Computed values

Within HSE, CdZn2STe2 (space group #21) (+2% biaxial strain in the (001) plane, other dimensions held) is found to have an avg. NN distance rNN of 2.642 Å, a d_min(Zn–first shell) of 2.529 Å and a largest Zn–ligand distance in the first coordination shell of 2.711 Å.
Within GGA-PBEsol, Ti3VCrN5 (space group #160) (+2% biaxial strain in the (0001) plane, other dimensions held) is found to have an avg. NN distance rNN of 2.093 Å, a d_min(Ti–first shell) of 2.108 Å and a largest Ti–ligand distance in the first coordination shell of 2.132 Å.
Within r²SCAN, V6C3B (space group R3) (on the lattice of V6C3N) is found to have an avg. NN distance rNN of 1.991 Å and a mean B-site bond distance (CN = 6) of 2.065 Å.
Within r²SCAN, ordered Hf1.5Ti0.5Cu3 (space group #38) (on the lattice of Hf3TiPt6) is found to have an avg. NN distance rNN of 2.762 Å and a mean Cu-site bond distance (CN = 10) of 2.834 Å.
dihafnium sulfide (space group #194) (+1.5% shear strain between [0001] and [11-20]) was studied in r²SCAN, where its avg. NN distance rNN equals 2.612 Å, its d_min(Hf–first shell) equals 2.612 Å and its largest Hf–ligand distance in the first coordination shell equals 2.642 Å.
Cu4ZnCdAl2Te8 (space group Amm2) (+1% biaxial strain in the (001) plane, other dimensions held) was studied in r²SCAN, where its avg. NN distance rNN equals 2.613 Å, its d_min(Cd–first shell) equals 2.812 Å and its largest Cd–ligand distance in the first coordination shell equals 2.813 Å.
Pt5Al6 (space group Immm) (on the lattice of Ni5Al6) was studied in r²SCAN, where its avg. NN distance rNN equals 2.427 Å and its average first-shell bond length around the Pt site equals 2.616 Å.
Within GGA-PBEsol, antimony(III) telluride (space group #109) (on the lattice of In2Te3) is found to have an avg. NN distance rNN of 2.963 Å and a mean Sb-site bond distance (CN = 4) of 3.018 Å.